DFT results

With r2SCAN+rVV10, we obtain for PtO<sub>2</sub>N<sub>2</sub> (R-3m) (remark: without LO-TO splitting) an ω<sub>max</sub>(Γ) of 2411 cm⁻¹.
With r²SCAN, we obtain for MgCu4Sn-type YMgNi<sub>4</sub> a mean vibrational wavenumber of the Y sublattice of 156 cm⁻¹, a mean vibrational wavenumber of the Mg sublattice of 237 cm⁻¹ and a mean vibrational wavenumber of the Ni sublattice of 184 cm⁻¹.
Calculations on holes in BiTiNbO<sub>6</sub> (P1) with HSE06 + SOC yield a Seebeck coefficient at 600 K and a carrier concentration of 1e+18 cm⁻³ of 730 μV/K, a Seebeck coefficient at 600 K and a carrier concentration of 1e+19 cm⁻³ of 532 μV/K, a Seebeck coefficient at 600 K and a carrier concentration of 1e+20 cm⁻³ of 333 μV/K and a Seebeck coefficient at 600 K and a carrier concentration of 1e+21 cm⁻³ of 136 μV/K.
Calculations on ordered CdTe<sub>0.25</sub>Se<sub>0.75</sub> (P-43m) with HSE06 + SOC yield an electrical conductivity per relaxation time σ/τ of the undoped material at 900 K of 0.0028 ×10¹⁸ per Ω m s.
With HSE06 + SOC, we obtain for electrons in Sc4Se5S (C2/m) a Seebeck coefficient at 600 K and a carrier concentration of 1e+18 cm⁻³ of -252 μV/K, a Seebeck coefficient at 600 K and a carrier concentration of 1e+19 cm⁻³ of -334 μV/K and a Seebeck coefficient at 600 K and a carrier concentration of 1e+20 cm⁻³ of -148 μV/K.
Calculations on NiCoP<sub>4</sub>O<sub>12</sub> (C2/c) with r2SCAN+U yield a Ni root mean square displacement (1D RMSD) at 0 K of 0.040 Å, a Co root mean square displacement (1D RMSD) at 0 K of 0.042 Å, a P root mean square displacement (1D RMSD) at 0 K of 0.040 Å and an O root mean square displacement (1D RMSD) at 0 K of 0.060 Å.
With r²SCAN, we obtain for NaCaAsO<sub>4</sub> (Pnma) a frequency of the strongest IR mode of 764 cm⁻¹, an intensity of the strongest IR band of 539 km/mol, a total infrared intensity of 3097 km/mol and a wavenumber of the highest-lying longitudinal polar phonon of 899 cm⁻¹.
With PBEsol, we obtain for Fe<sub>3</sub>Si (Fm-3m) an electron-phonon mass enhancement parameter λ of minority-spin carriers of 0.36 and a transport e-ph coupling strength of minority-spin electrons of 0.37.